DFT results

gaseous SiMe2(OEt)2 (name: diethoxydimethylsilane) was studied in binary-encounter-Bethe (BEB) theory on Hartree-Fock orbitals with an ωB97M-V threshold (remark: not checked against measurements), where its total cross section for ionization by electron impact at 10 eV equals 0.0109 Å², its total cross section for ionization by electron impact at 12 eV equals 0.271 Å², its total cross section for ionization by electron impact at 15 eV equals 1.56 Å², its total cross section for ionization by electron impact at 20 eV equals 6.14 Å², its total cross section for ionization by electron impact at 30 eV equals 13.4 Å² and its total cross section for ionization by electron impact at 50 eV equals 20.0 Å². Within ωB97X-D3(BJ), gaseous TiFCl⁺ (doublet, cation of: chlorofluorotitanium) is found to have a Ti Hirshfeld charge of 1.16 e, a F Hirshfeld charge of -0.15 e, a Cl Hirshfeld charge of -0.01 e, a Hirshfeld spin population on the Ti atom of 1.00, a Hirshfeld spin population on the F atom of -0.01 and a Hirshfeld spin population on the Cl atom of 0.00. Within PBEsol, H diffusion in Rh (bulk) (remark: the same calculation in r2SCAN missed its lab check) is found to have a substitutional H energy relative to the most stable H site there of 1.60 eV and a ΔE(H_i) relative to the most stable H state there of 0.00 eV. Within HSE06-D3(BJ)//r²SCAN+rVV10, the reaction MeSH → SMe* + H* (by S-H scission, opening one of the surface's Si-O bonds; MeSH = methanethiol) on methylated amorphous SiO2 (a model of SiOCH), with 2.8 Si-CH3 and 1.4 OH per nm² (1.45 nm² cell) (remark: r2SCAN+rVV10 missed its lab check on barriers; one patch of a glass that a learned potential made; the slab may have a lower form) is found to have an ETS − EIS, with the adsorbed state as initial state (IS) of 1.45 eV and an ETS relative to the separated reactants of 0.82 eV. Within HSE06-D3(BJ)//r²SCAN+rVV10, the etch step HCl(g) → Cl (on 1 Ga) + H (on 1 O) (HCl splitting its H-Cl bond, starting over Zn and O) on a-InGaZnO₄ with 6.9 OH/nm² (1.16 nm² cell) (remark: not checked against measurements; one patch of a glass that a learned potential made; other bonds change too; the surface is metastable, as it has a lower form) is found to have a reaction energy ΔE for the same dissociation step (most stable product found relative to the isolated reactants, possibly bonded differently than in the equation) of -1.82 eV. Within harmonic transition-state theory on optB88-vdW//rev-vdW-DF2, scission of surface-bound CH₃C(N)NC into surface-bound CH₃CN and CN on the Al/Co termination of CoAl(110) (remark: the same calculation in rev-vdW-DF2 missed its lab check on barriers; the program warned about an electronic state) is found to have a log10 of the forward rate constant in s⁻¹ at 200 °C of 4.7, a log10 of the forward rate constant in s⁻¹ at 300 °C of 6.2 and a log10 of the forward rate constant in s⁻¹ at 400 °C of 7.2. Cu on Si's site in 3C-SiC in F-43m was studied in DD-RSH-CAM (remark: less sure for a partly filled d or f shell; this method missed its lab check), where its (1+/0) level relative to the valence band maximum equals 0.29 eV, its (1+/0) level's depth below the conduction band minimum equals 2.16 eV, its (0/1−) level relative to the valence band maximum equals 1.31 eV, its (0/1−) level's depth below the conduction band minimum equals 1.14 eV, its (1−/2−) level relative to the valence band maximum equals 1.79 eV and its (1−/2−) level's depth below the conduction band minimum equals 0.65 eV. the elementary step CH₃CHOH* + * → CH₂CHOH* + H* on Mo(110) was studied in harmonic transition-state theory on r²SCAN+rVV10//rev-vdW-DF2 (remark: the same calculation in rev-vdW-DF2 missed its lab check on barriers), where its log10 of the forward rate constant in s⁻¹ at 200 °C equals 10.3, its log10 of the forward rate constant in s⁻¹ at 300 °C equals 10.7, its log10 of the forward rate constant in s⁻¹ at 400 °C equals 11.1 and its base-10 logarithm of the per-site reverse rate constant in s⁻¹ at 300 °C and unit coverages equals 4.4. Within HSE06 on r²SCAN+rVV10 geometries, a freestanding rutile-type GeO₂ (P42/mnm) nanosheet with (001) faces and a thickness of 7 cation layers (bare) (remark: not checked against measurements; the k-mesh can miss a band edge) is found to have a VBM depth below the mean vacuum level of the two faces of 8.09 eV, an EA (average of both surfaces) of 5.53 eV and a calculated bandgap energy (counting any surface states) of 2.6 eV. Within HSE06 on r²SCAN geometries, an O atom (bonded to 1 In and 2 Ga; 2.55 Å from the defect) at interstitial H (charge -1; as H on metal; nearest metals Ga at 1.5 Å, In at 3.0 Å, In at 3.0 Å, Ga at 3.1 Å and Ga at 3.2 Å) in amorphous In-Ga-O with In:Ga = 1:2 (remark: such values missed their lab check; a learned potential made the glass; usually not the lowest form at this charge) is found to have an oxygen-17 quadrupolar coupling C_Q of 5.29 MHz. The reaction SiH2* → SiH* + H* (decomposition of an adsorbed fragment; the group's H moves to a surface Si atom that is bonded to its site) bridging neighbouring atoms of two dimers in one row (Ge and Ge) on otherwise bare Si(001)-(2×1) (2.36 nm² cell) was studied in rev-vdW-DF2//r²SCAN+rVV10 (remark: not checked against measurements; a state with two lone dangling bonds may have a lower, spin-polarized form), where its reaction energy equals -0.05 eV. CpH adsorbed on Al-terminated γ-TiAl(110) was studied in detailed balance with unit sticking on r²SCAN+rVV10//rev-vdW-DF2 (remark: the same calculation in rev-vdW-DF2 missed its lab check on binding energies; the slab's lower magnetic state isn't used), where its log10(kd/s⁻¹) for desorption at 200 °C equals 10.3, its log10(kd/s⁻¹) for desorption at 300 °C equals 11.4 and its log10(kd/s⁻¹) for desorption at 400 °C equals 12.2. Within rev-vdW-DF2 with HSE06 band edges, As on Nb's site in B-Nb2O5 in C2/c (with the pure elements as reservoirs) (remark: not checked against measurements) is found to have a defect formation enthalpy with the Fermi energy at midgap of 6.34 eV and an equilibrium charge state for a mid-gap Fermi level of 0.00 e. Tetrakis(dimethylamido)hafnium adsorbed on a full inhibitor layer of butanethiol (bound by BuSH → C4H9S* + ½ H2; 5.7 per nm²) on clean Ru(0001) (1.57 nm² cell) was studied in optB88-vdW//r²SCAN+rVV10 (remark: not checked against measurements), where its molecular ΔE_ads (negative for binding) equals -0.75 eV. Within DD-RSH-CAM, Fe on Al's site in wurtzite AlN in P63mc (remark: this method missed its lab check on levels) is found to have a spectral width of the emission at T = 300 K (h⁺ capture, initial q = -1) of 0.65 eV. Within r²SCAN+rVV10, the reaction Si-CH3 + HCl → Si-Cl + CH4 of one molecule with one Si-CH3 bond in hydrogenated amorphous silicon-carbon alloy (a-SiC:H) with 42 at.% H (model composition Si₄₀C₄₄H₆₀) (at one 1.89 Å bond picked as typical, with the attacked Si bonded to 3 C and 1 Si, and the leaving C to 3 H and 1 Si at angles of 107°, 107° and 119° to the bond, with the molecule beside it, before it reacts) (remark: the glass is a bond-switching model) is found to have a Si···C separation of the attacked centre and the leaving atom of 1.89 angstrom, a Si(attacked)–Cl(molecule) distance of 6.93 angstrom, a distance between the Cl of the molecule and the transferred H of 1.30 angstrom and an interatomic distance between the departing C and the migrating H of 5.75 angstrom. Within HSE06 on r²SCAN geometries, a Ga atom (bonded to 5 O at 1.86 to 2.12 Å) in amorphous phase of In-Ga-Zn-O with 10:1:1 cation stoichiometry (defect-free, quenched sample 1) (remark: such values missed their lab check; a learned potential made the glass) is found to have a C_Q (e²qQ/h) of ⁷¹Ga of -22.8 MHz. polar orthorhombic (Pca21) ZrO2 with Gd on 12.5% of the cation sites and Nb on 12.5% of the cation sites (stress-free, one quasi-random Zr24Gd4Nb4O64 cell, single domain, axis 1 the long one and 3 along the polarization as counted from fluorite) was studied in HSE06 (remark: not checked against measurements; the polar phase is strongly distorted), where its elastic modulus C11 equals 185 GPa, its elastic modulus C22 equals 349 GPa, its elastic modulus C33 equals 347 GPa, its elastic modulus C23 equals 119 GPa, its elastic modulus C13 equals 42 GPa and its elastic modulus C12 equals 73 GPa. Se-substitutional C in freestanding ML 2H-MoSe₂ was studied in rev-vdW-DF2, where its thermodynamically stable charge state with the Fermi level at mid-gap equals 0.00 e. Within HSE06 (relaxed in HSE06), interstitial O in amorphous In-Ga-O with an In/Ga atomic ratio of 1/1 (at a site where it rests at charge 0 as a peroxide ion, with O bonded to Ga at 2.00 Å, In at 2.16 Å, and O bonded to In at 2.22 Å, In at 2.34 Å, In at 2.53 Å) (remark: a learned potential made the glass; not checked against measurements, and a related check on crystals missed; one site in one model) is found to have a defect correlation energy U_eff of -0.86 eV. a neutral Sc atom interacting with a neutral Cs atom in vacuum (lowest electronic state found, relative to the separate atoms) was studied in scalar-relativistic PBE0 (remark: not checked against measurements), where its pair potential V(r) at r = 2 Å equals 5.464 eV, its pair potential V(r) at r = 2.2 Å equals 2.604 eV, its pair potential V(r) at r = 2.4 Å equals 1.205 eV, its pair potential V(r) at r = 2.6 Å equals 0.499 eV, its pair potential V(r) at r = 2.8 Å equals 0.112 eV and its pair potential V(r) at r = 3 Å equals -0.108 eV. Within r²SCAN+rVV10, isolated Au adatom on an unsupported GaSe monolayer (remark: such values missed their lab check) is found to have a (1+/0) level relative to the valence band maximum of 0.82 eV, a (1+/0) level's depth below the conduction band minimum of 1.77 eV, a position of the +1/0 defect transition level relative to E_vac of -5.26 eV, a (0/1−) level relative to the valence band maximum of 2.13 eV, a (0/1−) level's depth below the conduction band minimum of 0.46 eV and a position of the 0/-1 defect transition level relative to E_vac of -3.95 eV. Within HSE06, the Hf adatom defect in free-standing monolayer WSe₂ (2H phase) (remark: such values missed their lab check) is found to have a (2+/1+) level relative to the valence band maximum of -0.39 eV, a (2+/1+) level's depth below the conduction band minimum of 2.47 eV and a position of the +2/+1 defect transition level relative to E_vac of -5.87 eV. Within r²SCAN+rVV10 on rescaled r²SCAN geometries, one B atom captured by the Rh monovacancy in RhAl (rhodium aluminide) in Pm-3m (B next to 8 Al and 6 Rh) (remark: not checked against measurements) is found to have a binding energy Eb between the vacancy and the B interstitial (zero-point vibrations omitted, positive if binding is favourable) of 1.55 eV and a trapping energy of interstitial boron at the vacancy (positive if trapping is favourable, including r2SCAN zero-point energy) of 1.64 eV. Within RPA+rSE@PBEsol//r²SCAN+rVV10, H2S adsorbed on hydroxylated wurtzite ZnO(10-10), with 3.0 terminal OH, 3.0 bridging OH and 3.0 H2O per nm² (coverage 0.75 per nm², intact) (remark: not checked against measurements; at best metastable, as a reacted form is lower in r2SCAN+rVV10) is found to have an adsorption energy E_ads (negative = exothermic) of -0.35 eV. Hf₀.₅Zr₀.₅O₂ in the polar orthorhombic phase (space group Pca2_1, No. 29) with uncompensated V_O on 1.56% of O sites (stress-free, one quasi-random Hf16Zr16O63 cell, single domain, axis 1 the long one and 3 along the polarization as counted from fluorite) was studied in r2SCAN (remark: not checked against measurements), where its piezoelectric stress coefficient e33 equals -1.53 C m⁻², its piezoelectric stress coefficient e31 equals -1.75 C m⁻², its piezoelectric stress coefficient e32 equals -1.62 C m⁻², its piezoelectric stress coefficient e15 equals -0.27 C m⁻² and its piezoelectric stress coefficient e24 equals 0.68 C m⁻². beta-Pd₃Nb in Pmmn (r2SCAN structure, axes c < a < b) was studied in PBEsol, where its average Fermi velocity equals 3.74 ×10⁵ m/s. Within PBEsol ΔSCF on r²SCAN+rVV10 geometries, a surface Al atom (bonded to 9 Al, and to Cl of the adsorbate; 0.1 Å above the adsorbate-free surface's top heavy atom) beside reacted SiCl4 (split into Cl3Si (on Al) and Cl (on Al)) on clean Al(111) (coverage 0.91 per nm²) (remark: its lab check passed, but had no case like this; other products may be lower) is found to have an Al 2p3/2 core-level binding energy relative to EF (calibrated against one experimental peak) of 72.99 eV and an Al 2p3/2 binding energy shift relative to the substrate peak of 0.35 eV. The removal of one surface atom as SiF2(g) on H-passivated Si(110) slab, one H per top Si atom, with 3.2 HF per square nanometre adsorbed on it (1.25 nm² cell) was studied in RPBE//r²SCAN+rVV10 (remark: not checked against measurements; a rebuilt layer, which a real surface needn't reach; an upper bound), where its ΔE_rem (minimum over sites found, any ligands supplied by the surface) equals 1.42 eV. Ge-doped m-Hf₀.₅Zr₀.₅O₂ (P21/c), 6.25 cat% Ge (stress-free, one quasi-random Hf15Zr15Ge2O64 cell) was studied in r2SCAN (remark: not checked against measurements), where its energy relative to the polar orthorhombic Pca2_1 phase equals -48.3 meV per formula unit. Within HSE06, oxygen vacancy in amorphous In–Ga–Zn–O (In:Ga:Zn = 5:1:3) (168-atom sample no. 5, Fermi level at the conduction band minimum, against ½O2) (remark: a learned potential made the glass; not checked against measurements; corrected for the glass's own relaxation) is found to have a minimum formation energy among the sites for charge 0 of 2.17 eV. Within PBE0-D3(BJ)/SMD//B3LYP-D4, Si-O bond breaking by F⁻(aq) in SiO₂ modeled as a Si(OSiH₃)₃-OSiH₃ cluster (3 further explicit waters, etchant at 1 mol/L, associative path) (remark: this method missed its lab check; the change with temperature is unreliable) is found to have a log10 of the reaction rate per bond in 1/s from the Eyring equation at 80 °C with 1 M etchant of -1.7.